Computed values

With r2SCAN+rVV10, we obtain for an unsupported (100) nanosheet comprising 8 cationic layers of t-Hf₀.₅Zr₀.₅O₂ (P42/nmc) (hkl relative to a 3.6 Å × 3.6 Å × 5.2 Å cell, alternating Hf and Zr cation planes, each surface covered with 1 H₂O per 37 Å² cell) (remark: not checked against measurements; it may have no barrier to the lower form; sensitive to the arrangement of H; only metastable) an average bond length in cation layer 1 from the surface with the higher vacuum level of 2.082 Å, an average bond length in cation layer 2 from the surface with the higher vacuum level of 2.125 Å, an average bond length in cation layer 3 from the surface with the higher vacuum level of 2.178 Å, an average bond length in cation layer 4 from the surface with the higher vacuum level of 2.158 Å, an average bond length in cation layer 5 from the surface with the higher vacuum level of 2.166 Å and an average bond length in cation layer 6 from the surface with the higher vacuum level of 2.148 Å.